Calculated properties

adsorbate-free Si(001)-(2×1), reaction SiH2Cl2(g) → SiHCl2* + H* (dissociative adsorption; SiHCl2 goes to the Sb atom and H to the Si atom) at the two atoms of one dimer (bare Si and bare Sb), lateral cell area of 2.36 nm² by r2SCAN+rVV10 (remark: a bare dimer is flat rather than buckled in some state) → zero-point vibrational contribution to ΔE$_{ads}$ in the pre-reaction state 0.01 eV
quartz-type germanium(IV) oxide, interstitial Sn diffusion, path: the lowest for long-range travel along one line, charge +4 by r2SCAN (remark: depends on the cell's size; a rival form or path lies close; not checked against measurements) → E$_m$(ΔV/V$_0$ = -1.5%, hydrostatic strain) 0.948 eV, E$_m$(ΔV/V$_0$ = +1.5%, hydrostatic strain) 0.919 eV, migration energy at -2% biaxial strain in the (001) plane 0.939 eV, migration energy at +2% biaxial strain in the (001) plane 0.886 eV, migration energy at -1% strain under uniaxial stress along [100], most favorable orientation 0.953 eV, migration energy at +1% strain under uniaxial stress along [100], most favorable orientation 0.928 eV
gaseous SnOBr2, name: dibromooxotin by G0W0@ωB97X-D3(BJ)//ωB97X-D3(BJ) (remark: not checked against measurements) → binding energy of occupied level 8 counted down from the HOMO, degenerate levels counted once 16.4 eV, binding energy of occupied level 9 counted down from the HOMO, degenerate levels counted once 24.8 eV, binding energy of occupied level 10 counted down from the HOMO, degenerate levels counted once 25.2 eV, binding energy of occupied level 11 counted down from the HOMO, degenerate levels counted once 27.1 eV
amorphous Ga-Zn mixed oxide with a molar Ga-to-Zn ratio of 2:1, O atom (neighbours Ga at 1.87 Å (which has 4 O), Ga at 1.94 Å (4 O), Zn at 2.06 Å (3 O), Zn at 2.07 Å (5 O); 3.0 Å from the defect) at an O vacancy (charge 0; the missing O was bonded to 2 Ga and 1 Zn; nearest metals Zn at 1.3 Å, Ga at 1.6 Å, Ga at 2.8 Å, Ga at 3.2 Å and Ga at 3.5 Å), broadening of 1 eV, energy axis shifted so the ZnO peak matches experiment by LAK with a full core hole on r2SCAN geometries (remark: such values missed their lab check; a learned potential made the glass; includes a lasting rearrangement of the glass) → X-ray absorption onset E$_{onset}$ at the O K edge (0.25 Mb criterion) 532.72 eV, E$_{centroid}$ (O K-edge XAS, 528–548 eV) 538.86 eV, O K-edge XAS peak position (1st of 2 peaks) 535.3 eV, O K-edge photoabsorption peak location (no. 2 of 2) 541.2 eV
ZnSe (space group F-43m) doped with 3.4×10²⁰ cm⁻³ I occupying 1.56% of the Se sublattice, neutral dopants in a periodic supercell, undoped r2SCAN lattice parameters, without SOC by LAK on r2SCAN geometries (remark: the same calculation in HSE06 missed its lab check) → ε$_F$ − ε$_v$ 3.126 eV, increase in the optical gap ΔE$_g$,opt 0.878 eV, electron Drude effective mass 0.314 mₑ, bare plasma frequency ω$_p$ 1.23 eV
C dangling bond (backed by three Si, a C adatom over a second-layer C) with added Cl near the interface of SiO2 on the polar faces of 4H-SiC, depth 0.4 Å in a-SiO$_2$ from interface 1, on Si-face 4H-SiC (0001) by r2SCAN (remark: one site in one model; a lower structure may be missing; the passivant also bonds to other atoms; the defect moves or rebonds away from this site; the same calculation in HSE06 missed its lab check) → position of the +2/0 charge transition level relative to the valence-band maximum of 4H-SiC 0.58 eV
otherwise clean Ge(001)-2×1, reaction SiH2Cl* → SiH2* + Cl* (decomposition of an adsorbed fragment; the group's Cl moves to a surface Ge atom that is three or more bonds from its site, and its Si atom bonds to a surface Ge atom that is two bonds from its site) at the two atoms of one dimer (Ge-SiH2Cl and Ge-Cl), 2.56 nm² cell by r2SCAN+rVV10 (remark: not checked against measurements; the reference surface relaxed to a lower form) → reaction energy into the product at the optimal site identified 0.02 eV
gas-phase ligand exchange between WO(CH$_3$)$_3$Cl and Al(CH$_3$)$_3$ to form WO(CH$_3$)$_4$ and Al(CH$_3$)$_2$Cl by PBE0-D3(BJ)//ωB97X-D3(BJ) (remark: not checked against measurements) → heat of reaction ΔH at 298 K -2.9 kJ/mol
adsorbed tin cluster of 3 atoms on single-layer WS$_2$, lowest-energy geometry found, no chemical reaction with the support by PBEsol (remark: the same calculation in r2SCAN+rVV10 missed its lab check; the program warned about an electronic state) → cohesive energy per atom of the adsorbed cluster, including its bonding to the surface, vs. free atoms (positive = bound) 2.36 eV
hydroxylated m-HfO$_2$(-111) with terminal and bridging OH coverages of 2.3 and 2.3 nm⁻², surface O atom (bonded to Hf, and to Si of the adsorbate; accepting an H bond from O; level with the adsorbate-free surface's top heavy atom) beside the adsorbed product of the step O-Si(OEt)3* + H2O → O-Si(OH)(OEt)2* + EtOH (earlier: Si(OEt)4 binds at O-H and loses OEt as EtOH), areal coverage of 0.76 per square nanometer by r2SCAN on r2SCAN+rVV10 geometries (remark: the product may have lower forms) → atoms-in-molecules (AIM) charge on O in the ground state -1.48 e, Bader charge on core-ionised O, counting the hole's positive charge -0.85 e
amorphous In-Ga-Zn-O (In:Ga:Zn = 1:1:2), Ga atom (bonded to 4 O; 2.84 Å from the defect) at interstitial H (charge -1; as a hydroxyl; nearest metals Zn at 2.5 Å, Zn at 2.5 Å, Zn at 2.7 Å, Ga at 2.8 Å and In at 3.1 Å) by LAK on r2SCAN geometries (remark: such values missed their lab check; a learned potential made the glass; it may ionize in a larger cell; metals trap two of the electrons, and in HSE06 such forms are almost never as stable as charge +1; includes a lasting rearrangement of the glass) → ⁷¹Ga quadrupolar coupling constant C_Q -21.7 MHz
fluorinated bixbyite Y2O3(111), with 3.1 F per nm², reaction Y* + CO(g) → Y(CO)* at a top Y atom (originally bonded to 3 O and 3 F), 1.94 nm² cell by r2SCAN+rVV10 (remark: not checked against measurements; a state may be metastable) → energy change on ligand uptake -0.21 eV
ordered ZnSe$_{0.25}$S$_{0.75}$ (P-43m), O dopant on a Se site (O$_\text{Se}$), ordered phase of the alloy by DD-RSH-CAM → nearest-neighbour O–Zn distance, charge state 0 2.03 Å, distance of the O atom from the lattice site, charge 0 0.01 Å
an intermediate of the gas-phase ligand exchange Ir(cod)Cp + AlH3 → IrH(cod) + AlH2Cp, singlet, with both the old and the new bonds; cod: 1,5-cyclooctadiene by ωB97X-D3(BJ) → distance between the Al and C atoms that become bonded in the reaction 1.98 Å, Mayer bond order of the Al–C bond formed in the reaction 1.16
ZrO$_2$ (polar orthorhombic Pca2₁) doped with Y on 12.5% of the cation sublattice and charge-balanced by vacancies on 3.12% of O sites, epitaxially strained to the (001) plane of the polar phase at 0% biaxial strain, in its own lowest-energy orientation, single Zr$_{28}$Y$_4$O$_{62}$ SQS by LDA (remark: not checked against measurements) → minimum pseudocubic lattice parameter 5.056 Å, intermediate pseudocubic lattice parameter 5.102 Å, length of the longest pseudocubic cell edge 5.220 Å
(2×2)-O_fcc/Ir(111) at θ_O = 0.25, Si atom (bonded to 2 C and 2 Cl) of intact adsorbed SiMe2Cl2, areal coverage of 0.98 per square nanometer by r2SCAN+rVV10 (remark: at best metastable, as a reacted form is lower) → bonded Si–C distance 1.84 Å, d$_{min}$(Si–Cl) 2.06 Å, largest bonded Si–Cl distance 2.14 Å, height above the topmost non-hydrogen atom of the adsorbate-free surface 2.8 Å
Hf(cyclo[CCHCHCHCH])Cp(NH)Cl adsorbed on Hf/N-terminated HfN(100) by optB88-vdW//rev-vdW-DF2 (remark: the same calculation in rev-vdW-DF2 missed its lab check) → E$_{form}$ (ref. Hf(s), CH$_4$(g), HCl(g), NH$_3$(g), H$_2$(g)) 4.10 eV
4H-SiC (0001) bearing a single OH on each uppermost Si atom, ordered monolayer of the silanetriol C4H12O3Si (O-H* + R-Si(OH)3 → O-Si(OH)2R* + H2O, R = butyl), grafting density 3.49 molecules/nm², 2 per simulation cell by optB88-vdW on rev-vdW-DF2 geometries (remark: not checked against measurements; on the hexagonally stacked one of this polytype's two terraces; the silanes aren't cross-linked) → reaction energy per molecule relative to the uncoated surface and gas-phase molecules (negative = favorable) -0.89 eV
(2×1) dimer reconstruction of silicon (100) bearing one chemisorbed hydrogen atom on each dimer atom, reaction Si-H* + TaCl5 → Si-Cl* + TaHCl4 (ligand's swap with surface hydrogen), lateral cell size 1.18 nm² by r2SCAN+rVV10 (remark: its k-points omit Γ, so the gap may be too wide) → position of the reacted slab's lowest empty electronic state relative to E$_{vac}$ after release of any product gas -3.78 eV
Pca2₁ Hf$_{0.5}$Zr$_{0.5}$O$_2$ with Ge on 3.12% and Ce on 3.12% of the cation sites, fully relaxed at zero stress, one Hf$_{15}$Zr$_{15}$GeCeO$_{64}$ special quasirandom structure, uniform switching path that exchanges the polar and spacer layers by r2SCAN+rVV10 (remark: another path to the same state is lower) → average volume per cation in the transition-state structure 35.78 Å3, computed band-gap energy (at the transition state) 2.57 eV
gas-phase dissociative electron attachment e⁻ + SbH(NEtMe)2 → SbH(NEtMe)⁻ + NEtMe by ωB97M-V//ωB97X-D3(BJ) (remark: not checked against measurements) → thermochemical threshold at 0 K 0.96 eV
interstitial O atom near the interface of a SiO$_2$ layer on Si(111), interface 1, 0.7 Å deep in Si, 2 bonded Si neighbours when charged 0, 2 when charged -2 by HSE06 (remark: one site in one model; one charge is only metastable; its rebonding leaves an atom further out short of a bond; this method missed its lab check) → 0/-1 CTL with respect to the VBM of Si 3.58 eV, depth of the (0/-1) transition level below the Si conduction band edge -2.45 eV, (0/-1) charge transition level above the a-SiO$_2$ VBM 7.08 eV, E$_{CBM}$(a-SiO$_2$) − ε(0/-1) 0.39 eV, 0/-2 CTL with respect to the VBM of Si 2.46 eV, depth of the (0/-2) transition level below the Si conduction band edge -1.34 eV
unsupported 6-cation-layer HfO$_2$ (101) slab cleaved from the tetragonal P42/nmc phase, indexed on a 3.6 × 3.6 × 5.2 Å cell, with 2 H2O taken up on each face, doped with 2 Al for Hf and 1 O vacancy per 45 Å² cell, dopants in the second cation layer at the face with the lower vacuum level before doping by r2SCAN+rVV10 (remark: not checked against measurements; includes the doped film's leaving its phase; sensitive to the arrangement of H; the k-mesh can miss a band edge) → E$_{vac}$ − E$_{VBM}$ at the face with the higher vacuum level before doping 6.92 eV, IE at the face with the lower vacuum level in the undoped film 4.27 eV, EA of the face with the higher vacuum level before doping 4.22 eV, χ at the face whose vacuum level was lower before doping 1.56 eV, computed band-gap energy (counting any surface states) 2.71 eV
gaseous Ti(OMe)4(SMe2), name: (dimethyl sulfide)tetramethoxotitanium by B2GP-PLYP-D3(BJ)//ωB97X-D3(BJ) (remark: not checked against measurements) → ionisation energy (vertical) 8.60 eV, adiabatic ionisation energy 7.58 eV, electron affinity E(optimized neutral) − E(optimized anion) 0.25 eV, VDE (anion) 0.93 eV
the reaction SiH2Cl2* → SiHCl2* + H* on Si-terminated PtSi(011) (axes b < a < c) precovered with 5.1 F per nm², 1.58 nm² cell by harmonic transition-state theory on RPBE//rev-vdW-DF2 (remark: the reactant is unbound in this method, so this means little) → log10 of the rate constant of the forward reaction in s⁻¹ at 200 °C 2.5, log10 of the rate constant of the forward reaction in s⁻¹ at 300 °C 4.1, log10 of the rate constant of the forward reaction in s⁻¹ at 400 °C 5.2
amorphous In-Zn mixed oxide with a molar In-to-Zn ratio of 1:5, O atom (bonded to 1 In and 3 Zn; 3.00 Å from the defect) at interstitial H (charge -1; as H on metal; nearest metals In at 1.8 Å, Zn at 1.8 Å, Zn at 2.8 Å, Zn at 2.9 Å and Zn at 3.0 Å) by HSE06 on r2SCAN geometries (remark: such values missed their lab check; a learned potential made the glass; usually not the lowest form at this charge) → ¹⁷O quadrupolar coupling constant C_Q 2.13 MHz
gaseous PtMe2(PMe3)⁻, doublet, anion of: dimethyl(trimethylphosphine)platinum by ωB97X-D3(BJ) → stockholder (Hirshfeld) charge on Pt -0.10 e, lowest Hirshfeld charge on a single methyl ligand -0.42 e, most positive Hirshfeld partial charge among the CH3 ligands -0.34 e, Hirshfeld charge on the trimethylphosphine ligand -0.14 e, Hirshfeld ρ$_s$(Pt) 0.59, min. Hirshfeld spin pop., single CH3 ligand 0.07
amorphous In-Ga-Zn-O (In:Ga:Zn = 4:2:3), O atom (neighbours Zn at 1.94 Å (which has 4 O), Zn at 2.06 Å (4 O), In at 2.15 Å (5 O), In at 2.21 Å (5 O)), defect-free quenched configuration #5, spectral broadening 1 eV, measured ZnO peak used as the energy calibration standard by LAK with a full core hole on r2SCAN geometries (remark: not checked against measurements; a learned potential made the glass) → O K-edge XANES peak height (absolute cross section, peak 1 of 5) 0.81 Mb, cross section at the 2nd of 5 maxima in the O K-edge NEXAFS 0.85 Mb, σ$_{peak}$ (O K-edge XAS, peak 3 of 5) 0.82 Mb, cross section at the 4th of 5 maxima in the O K-edge XANES 0.42 Mb, cross section at the 5th of 5 maxima in the O K-edge XANES 0.46 Mb
amorphous In-Ga-Zn-O (In:Ga:Zn = 1:4:1), Zn atom (bonded to 4 O; 3.59 Å from the defect) at an O vacancy (charge +2; the missing O was bonded to 1 In and 3 Ga; nearest metals Ga at 2.1 Å, Ga at 2.2 Å, Ga at 2.3 Å, In at 2.5 Å and Ga at 3.1 Å) by r2SCAN (remark: not checked against measurements; a learned potential made the glass; includes a lasting rearrangement of the glass; without the cell's charged background, about 0.2 eV higher per unit of positive charge; with the core hole its sign may differ) → initial-state chemical shift of the Zn 1s binding energy from its mean in the defect-free film 0.19 eV, Zn 1s binding energy shift in the initial-state approximation, relative to the same atom without the defect 0.20 eV
the reaction SiHCl3* → SiHCl2* + Cl* on Ni/Si-terminated NiSi(111) precovered with 6.9 Cl per nm², 1.16 nm² cell by optB88-vdW//rev-vdW-DF2 (remark: not checked against measurements; the layer rearranges into a higher form than its reference, and a lower one may exist) → energy change of the surface reaction, each species adsorbed on its own 0.41 eV
the reaction Al(N(CH3)2)Br2* → Al(N(CH3)2)Br* + Br* on Al-terminated D023-ZrAl3(110) by r2SCAN+rVV10//rev-vdW-DF2 (remark: this method puts whole depositions too far uphill) → energy change of the surface reaction, each species adsorbed on its own -0.07 eV
a single Ga adatom on bare InP(110) by transition-state theory on r2SCAN+rVV10 (remark: this method missed its lab check on barriers) → single-path hopping rate in the most favourable direction at 25 °C 2.7e+09 s⁻¹, single-path hopping rate in the most favourable direction at 100 °C 1e+10 s⁻¹, single-path hopping rate in the most favourable direction at 250 °C 4.5e+10 s⁻¹